Simulation summary

crystal  symmetry  case  experimental value  functional  remark  result
hexagonal ZnMgSr  P-6m2  -  -  r²SCAN  without LO-TO splitting  highest Γ-point phonon frequency 214 1/cm
MgIn2SnAs4  I-42m  Ca substituting for Mg, 1 in 4  -  HSE06  doubtful: it includes the strain energy of another functional's geometry  energy of substitution -0.22 eV
monoclinic Ca₅SrO₆  C2/m  bismuth at the calcium position (site 1 of 3), 1 in every 15 substituted  -  HSE06  -  calculated width of the largest electronic gap close to EF 2.655 eV; calculated energy gap between occupied and unoccupied states 1.487 eV; M_tot per cell 1 Bohr magnetons; largest local magnetic moment (spin contribution) 0.199 Bohr magnetons
hexagonal AuLaGe(11-20) slab  P-6m2  8.8 Å thick film  -  PBEsol  -  surface energy per unit area 1.25 J m-2
trigonal ordered Ba₀.₂₅Ca₀.₇₅Al₂  P3m1  scandium at the calcium position (next to 12 Al, 3 Ba and 1 Ca), 1 in every 9 substituted  -  PBEsol  -  D(E) averaged from about 0.4 eV below to about 0.4 eV above EF 0.521 states/eV per atom
Zn2Si2As3Sb  C2  Sn substituting for Sb, 1 in 4  -  mBJ  -  calculated width of the largest electronic gap close to EF 0.997 eV; calculated energy gap between occupied and unoccupied states 0.000 eV
monoclinic Rb₄TeSSe₄  Cm  -  -  DSH  -  calculated band-gap energy 2.26 eV
tetragonal Zn₄Pt₃Rh  P4/mmm  palladium at the platinum position (site 2 of 3), 16.7% Pd substitution  -  r²SCAN  -  lattice parameter along the a axis 4.280 Å; c-axis lattice parameter 6.037 Å; mean distance between the dopant and its 8 nearest neighbours 2.602 Å; per-atom volume change ΔV/V0 -0.211 %
orthorhombic InScY₂N₄  Cmmm  neutral nitrogen vacancy defect (next to 1 In, 1 Sc and 4 Y), supercell size: 32 atoms  -  r²SCAN  -  average displacement of first-nearest-neighbor atoms away from the defect site 0.047 Å; maximum host-atom displacement Δr_max 0.181 Å
cubic Sr₈N₄O(001) slab  F-43m  5.4 Å thick film  -  LDA  doubtful: it includes the strain energy of another functional's geometry  surface energy per unit area 0.46 J m-2
GaAlAsSb  R3m  -  -  PET-MAD-S 1.6 (machine-learned potential)  -  lowest zone-center optical phonon frequency (negative if imaginary) 42.49 1/cm
D022 vanadium trialuminide  -  yttrium at the vanadium position, 1 in every 9 substituted  -  PBEsol  -  energy of substitution 0.90 eV
Pd2Cu7Al3  Imm2  -  -  PET-OMat-S (machine-learned potential)  -  Debye temperature ΘD from the average sound velocity 339.5 K
NiAs-type niobium monosulfide  -  tellurium at the sulfur position, 1 in every 18 substituted  -  r²SCAN  -  energy of substitution 2.42 eV
monoclinic ordered PbSe₀.₇₅Te₀.₂₅(001) slab  P2₁/m  10.1 Å thick film  -  PBEsol  -  EA 3.88 eV
Heusler AlCo₂Nb  Fm-3m  -  saturation moment per atom = 0.338 μB (L2_1)  r²SCAN  -  magnetic moment 0.50 μB per atom
Th3P4-type hafnium(IV) nitride  -  tellurium at the hafnium position, 1 in every 24 substituted  -  r2SCAN+rVV10  -  energy of substitution 8.72 eV
n = 2 Ruddlesden–Popper Ti₂Sr₃O₇  -  molybdenum at the strontium position (12-fold site), 16.7% Mo substitution  -  HSE06  -  lattice parameter along the a axis 3.906 Å; c-axis lattice parameter 20.49 Å; per-atom volume change ΔV/V0 1.654 %
CuInGa3  P21/m  (010) surface, 3.9 Å film  -  r2SCAN+SOC  doubtful  D(E) averaged from about 0.2 eV below to about 0.2 eV above EF 0.303 states/eV per atom
monoclinic BiSnCuSe₃  P2₁/m  neutral copper antisite on the tin site, pure-element reservoirs, 24-atom supercell  -  r2SCAN+rVV10  -  formation energy 1.24 eV
monoclinic Al₄Ni₄CoTi(010) slab  Cm  6.1 Å thick film  -  HSE06  -  D(E) averaged from about 0.2 eV below to about 0.2 eV above EF 0.420 states/eV per atom
tetragonal UPTe  I4/mmm  arsenic at the phosphorus position, 1 in every 10 substituted  -  MACE-MPA-0 (machine-learned potential)  -  energy of substitution 0.27 eV
orthorhombic Mg₂GeO₄ (magnesium orthogermanate)  Fddd  neutral germanium vacancy defect, supercell size: 28 atoms  -  r²SCAN  -  M_tot per cell 4 Bohr magnetons; largest local magnetic moment (spin contribution) 0.904 Bohr magnetons
tetragonal ordered MgSe₀.₅Te₀.₅(110) slab  I-42d  17.5 Å thick film  -  MACE-MPA-0 (machine-learned potential)  -  surface energy per unit area 0.37 J m-2
rhombohedral ZnSnSbBi(11-20) slab  R3m  6.8 Å thick film  -  EV93  -  WF 4.26 eV
Ta3Mo  Pmma  neutral Ta vacancy (site 2 of 3), 32-atom cell, Mo-rich  -  r²SCAN  -  formation energy 3.33 eV
hexagonal SnInNi₆  P-6m2  neutral nickel vacancy defect (site 2 of 2), supercell size: 24 atoms  -  r²SCAN  -  average displacement of first-nearest-neighbor atoms away from the defect site -0.012 Å; maximum host-atom displacement Δr_max 0.136 Å
tetragonal VCu₃S₄  I-42m  neutral copper vacancy defect (site 1 of 2), supercell size: 32 atoms  -  PBEsol  -  average displacement of first-nearest-neighbor atoms away from the defect site -0.042 Å; maximum host-atom displacement Δr_max 0.066 Å
rhombohedral MoTa₆  R-3  -  -  r²SCAN  -  cell volume per atom 17.7 Å³/atom
triclinic Sn₅Cu₁₀Te₁₃I₂  P1  distant dopant pair  -  r²SCAN  -  lattice parameter along the a axis 9.700 Å; b-axis lattice constant 9.856 Å; c-axis lattice parameter 10.61 Å; shortest I–I distance 5.908 Å
B5N4As  Imm2  Si substituting for B (next to 4 N), 1 in 25  -  GFN1-xTB (tight binding)  -  D(E) averaged from about 0.4 eV below to about 0.4 eV above EF 0.096 states/eV per atom
H₂P₂ZrO₆  -  nitrogen at the oxygen position in a sheet, 1 in every 18 substituted  -  LDA  doubtful: it includes the strain energy of another functional's geometry  energy of substitution 5.09 eV